DFT results

crystal & symmetry & system & method & remark & calculated bandgap [eV] & experimental value \\
\hline
Ag2PSbSr2 & No. 187 & - & HSE06 & doubtful & 0.28 & - \\
chalcopyrite AlCuSe2 & No. 122 & uniaxial strain ∥ [001]: +1%, transverse dimensions constant & r2SCAN0 & - & 3.22 & unstrained AlCuSe2 (I-42d): band gap 2.67 eV (direct) \\
C4H6Cl10Si4 & No. 2 & - & GW (G₀W₀@PBE) & - & 7.55 & - \\
Au2Fe3Ho & No. 191 & with the lattice vectors of HoFe3Cu2 & PBEsol+U & - & 0.00 & - \\
CaNi2Pb6Pd2 & No. 38 & - & HSE06 & - & 0.00 & - \\
CSi5 & No. 21 & +4.5% (010) biaxial strain & HSE06 & - & 0.38 & - \\
Ta4SnC2Te & P-6m2 & - & MS2 & - & 0.00 & - \\
Pd2Pt5Zn & No. 139 & -1.2% (100) biaxial strain & r2SCAN & - & 0.00 & - \\